Calculated properties

monolayer gallium selenide on a tin (101) electrode; r²SCAN+rVV10; unrelaxed interfacial cleavage energy: 0.287 J m⁻²; interfacial spacing: 3.386 Å; contact work function: 4.141 eV; change in vacuum level upon adsorption of the 2D material: -0.049 eV
Fm-3m NdS(100) on Pmc21 ScAlN2(110) [wurtzite (10-10)]; r²SCAN+rVV10 (remark: this method failed a lab check: work of separation); work of interfacial separation: 1.20 J m⁻²
ZrSi2 on BeTe(110); r²SCAN with HSE06 band edges (remark: this method failed a lab check: a barrier's change between two contacts on one III–V crystal; this method failed a lab check: a barrier's change between two nitrides or other such compounds on Si or Ge); n-type Schottky barrier: 1.87 eV; p-type Schottky barrier: 0.54 eV
Fm-3m Cu(100) on Cmcm CaSO4(010); r²SCAN+rVV10 with HSE06 band edges (remark: this method failed a lab check: a barrier's change between two metals on one substrate); n-type Schottky barrier: 3.62 eV; p-type Schottky barrier: 4.60 eV
molybdenum disilicide–silicon (100) interface, with interfacial Te; r²SCAN with HSE06 band edges (remark: this method failed its lab check); n-type Schottky barrier: 0.53 eV; p-type Schottky barrier: 0.59 eV
indium arsenide/In0.875Al0.125As0.8125P0.1875 heterostructure, coherently strained to (001)-oriented InAs; HSE06 + spin-orbit coupling; conduction band step from InAs to In0.875Al0.125As0.8125P0.1875: 0.247 eV; valence band step from In0.875Al0.125As0.8125P0.1875 to InAs: 0.059 eV; calculated bandgap of InAs: 0.300 eV; calculated bandgap of In0.875Al0.125As0.8125P0.1875: 0.606 eV
AlAsSb (Sb fraction 0.1875)/In0.1875Al0.8125As0.75Sb0.25 heterostructure, coherently strained to (001)-oriented InP; HSE06 + spin-orbit coupling; conduction band step from AlAs0.8125Sb0.1875 to In0.1875Al0.8125As0.75Sb0.25: 0.244 eV; valence band step from In0.1875Al0.8125As0.75Sb0.25 to AlAs0.8125Sb0.1875: -0.104 eV; calculated bandgap of AlAs0.8125Sb0.1875: 1.491 eV; calculated bandgap of In0.1875Al0.8125As0.75Sb0.25: 1.631 eV
strontium stannate/BiAl0.25Sc0.75O3 heterostructure, coherently strained to (001)-oriented PrScO3; a dielectric-dependent hybrid + spin-orbit coupling (remark: this method failed a lab check: barrier for electrons); conduction band step from SrSnO3 to BiAl0.25Sc0.75O3: 0.279 eV
D019 trititanium aluminide (10-10) on a rhombohedral RbNdSe2 (0001) substrate; r²SCAN+rVV10 (remark: this method failed a lab check: work of separation); work of interfacial separation: 0.24 J m⁻²
WTeSe/palladium diselenide heterobilayer; r²SCAN+rVV10; interfacial binding energy (Eb): 16.18 meV/Å^2; interlayer spacing: 3.316 Å; interfacial dipole: -0.065 eV
amorphous B0.9Sc0.1O1.29N0.14 on 4H-SiC; r²SCAN (remark: a learned potential made the glass); gate insulator density ρ_ins: 1.875 g/cm³; insulator's high-frequency relative permittivity ε∞: 2.273
chlorine in an interstitial site at the Si(001)/C49-TiSi2(010) interface, 1.69×10¹⁴ per cm²; HSE06 (remark: another sort of site lies lower; the contact is strongly strained; a lone dopant may differ; an idealized interface; the same calculation in r2SCAN failed its lab check); E_rel of an interstitial in bulk Si vs. the main interface site: 3.17 eV; interfacial interstitial energy relative to the main interface site: 0.00 eV; dopant energy at an Si lattice site in layer 1 of C49-TiSi2, with the main interface site as zero: -0.80 eV; interstitial site energy inside C49-TiSi2, referenced to the main interface site: 6.99 eV
fcc nickel (100) on an orthorhombic inverse perovskite Sr3SiO (010) substrate; r²SCAN+rVV10 (remark: this method failed a lab check: work of separation); work of interfacial separation: 1.60 J m⁻²
Al-ended Ti2AlC (0001) covered by iridium (111); r²SCAN+rVV10; interfacial separation: 1.96 Å
tetragonal InGaAs2 (001) [zincblende (100)]/chalcopyrite copper aluminum ditelluride (001) heterointerface, fit 4; r²SCAN+rVV10 with HSE06 band edges (remark: not checked against measurements); valence band step from CuAlTe2 to InGaAs2: -0.16 eV; conduction band step from CuAlTe2 to InGaAs2: -1.71 eV
TiAl2–3C-SiC (100) interface; r²SCAN; interface energy: 2.24 J m⁻²